Crystal, Symmetry, Case, Functional, Result
K2NiF4-type Ba2ZrO4, -, -, r2SCAN+rVV10, net magnetization 0.0 μB per atom
CsBS2, C2/c, P substitutional on S (P_S), "r2SCAN+rVV10, against HSE06's band edges", "donor ionization energy 3.37 eV; dopant acceptor level above the valence band maximum 1.89 eV; min(ET − EV, EC − ET) for the deepest defect level 1.89 eV"
"GaP, doped with 10^17.3 cm⁻³ Zn, grown at 600 °C with anion share 0", -, -, VASP (PBEsol with hybrid band edges), log10 of the free hole concentration p in cm⁻³ 17.25; decimal logarithm of the compensation charge density in cm⁻³ 14.77; chemical potential excess over saturation -0.0562 eV
BaNi2B2, I4/mmm, "(0 0 1) surface, spin polarisation off", r²SCAN, E_surf 0.9 J/m2
BaAl3, Pmmm, -, r²SCAN, mean atomic volume 26 Å3/atom
SrLu2O4, Pnma, -, HSE06, computed bandgap energy 5.3 eV
H2N–Si–NH–Si–H dimers, -, -, GGA-PBE, combined strain and steric hindrance energy 0.04 eV per dimer; ionisation energy 3.94 eV
Hf3Nb2Ga3, P6_3/mcm, (0001) surface, r²SCAN, E_surf 2.3 J/m2
Zr2GeAs3, Pmc2_1, -, r²SCAN, mean atomic volume 19 Å3/atom
AcTaO4, Cmc2_1, -, r2SCAN+rVV10, net magnetization 0.0 μB per atom
Sr2MgGe2, Cmcm, -, r²SCAN, mean atomic volume 27 Å3/atom
ErNi2Ge2, I4/mmm, -, r²SCAN, mean atomic volume 16 Å3/atom